crystal & symmetry & system & method & remark & result \\
\hline
CuC4N3 & Ima2 & - & HSE06+D3 & - & calculated band gap 4.15 eV \\
BaAg$_2$GaGe (barium silver gallium germanide) & P4/nmm & (100) surface plane, film thickness 9.1 Å & r²SCAN+SOC & doubtful: it includes the strain energy of another functional's geometry & surface energy 0.81 J/m2 \\
Zr2TiPt2NiGe3 & Imm2 & - & DFT-HSE06 & - & density 9.262 g/cm³; mean distance to the nearest neighbour 2.520 Å; lattice constant a 4.238 Å; lattice constant b 12.61 Å; lattice constant c 6.018 Å; mean distance from Ti to its 10 nearest neighbours 2.787 Å \\
FrCrSe$_2$ (francium chromium selenide) & R3m & - & revTPSS & doubtful: it includes the strain energy of another functional's geometry & formation energy -0.77 eV/atom \\
CoCu8 & I4/mmm & (101) surface, 9.7 Å film & DFT-r2SCAN & - & mean distance to the nearest neighbour 2.470 Å; distance between the film's outermost nuclei 8.423 Å; shortest distance between two atoms 2.447 Å \\
Ca$_6$Cu$_{14}$MgZn$_2$Ag & R3m & - & MS-PBEl & doubtful: it includes the strain energy of another functional's geometry & energy of mixing from Ca3Cu7MgZn and Ca3Cu7ZnAg in the R-3m structure -5.177 meV/atom \\
K$_4$BeP$_2$ (potassium beryllium phosphide) & R-3m & (11-20) surface plane, film thickness 11.0 Å & DFT-r2SCAN & - & electron affinity 1.70 eV \\
intermetallic ZrPtGa & P-62c & Sc$_{\mathrm{Zr}}$, 1 of 12 replaced & DFT-PBEsol & - & density of states within about 0.4 eV of the Fermi level 0.413 states/eV per atom \\
intermetallic Ti$_2$WCu$_4$Al & P2$_1$/m & - & DFT-r2SCAN & - & lattice constant a 5.875 Å; lattice constant b 3.311 Å; lattice constant c 11.37 Å; density 8.416 g/cm³; mean distance to the nearest neighbour 2.559 Å; β of the conventional cell 90.06 ° \\
Ba$_4$PtP (barium platinum phosphide) & C2/c & (001) surface plane, film thickness 6.3 Å & DFT-PBEsol & - & calculated band gap 0.00 eV \\
intermetallic AuAgSn$_2$ & P2$_1$/m & - & DFT-HSE06 & doubtful: it includes the strain energy of another functional's geometry & formation energy 0.00 eV/atom \\
intermetallic Pt$_2$CuAl & P4/mmm & neutral He$_{\mathrm{i}}$, 32-site supercell & BEEF-vdW & - & density of states within about 0.4 eV of the Fermi level 0.223 states/eV per atom \\
MnFeGe (manganese iron germanide) & Pmmn & (010) surface plane, film thickness 7.5 Å & SevenNet-l3i5 (machine-learned potential) & - & surface energy 1.36 J/m2 \\
A15 V$_3$Al & - & Fe$_{\mathrm{Al}}$, 1 of 8 replaced & SCAN+rVV10 & - & density of states within about 0.4 eV of the Fermi level 1.115 states/eV per atom; spin polarisation near the Fermi level -11.95 %; net spin moment of the cell 10.77 μB; largest spin moment on one atom 1.872 μB \\
1T-SiTe$_2$ & P-3m1 & Se$_{\mathrm{Si}}$, dopant: Se, 11.1% & HSE06+D3(BJ) & - & density of states within about 0.4 eV of the Fermi level 0.287 states/eV per atom \\
Cd$_3$STe$_2$ & P3m1 & (11-20) surface plane, film thickness 11.1 Å & WC & doubtful: it includes the strain energy of another functional's geometry & surface energy 0.28 J/m2 \\
Ba2MgB2S6 & C2/m & - & DFT-r2SCAN & - & formation energy -1.49 eV/atom \\
Ba$_2$Au$_4$AlGe$_3$ (barium gold aluminum germanide) & P-4m2 & Sr$_{\mathrm{Ba}}$, dopant: Sr, 12.5% & DFT-PBEsol & - & density of states within about 0.4 eV of the Fermi level 0.436 states/eV per atom \\
MoBr$_4$ (molybdenum bromide) & C2/m & - & r²SCAN+SOC & - & magnetic moment 0.20 μB/atom \\
intermetallic Au$_3$Cu & Pmmm & (110) surface plane, film thickness 8.1 Å & MS-PBEl & doubtful: it includes the strain energy of another functional's geometry & surface energy 1.16 J/m2 \\
ZrSiO$_4$ & I4$_1$/amd & Ag$_{\mathrm{Si}}$, 1 of 6 replaced & MACE-MPA-0 (machine-learned potential) & - & substitution energy 11.68 eV \\
intermetallic Ti$_3$Al & I4/mmm & neutral v$_{\mathrm{Al}}$, 36-site supercell & DFT-r2SCAN & - & mean outward shift of the defect site's first shell of neighbours 0.031 Å; largest shift of a host atom 0.042 Å \\
SnGe11 & Pmm2 & neutral Li interstitial, 24-atom cell, Ge-rich & DFT-PBEsol & doubtful & formation energy 0.02 eV \\
LaAu$_6$Si$_2$ (lanthanum gold silicide) & P4/mmm & Ga$_{\mathrm{Si}}$, 1 of 8 replaced & DFT-PBEsol & - & density of states within about 0.4 eV of the Fermi level 0.331 states/eV per atom \\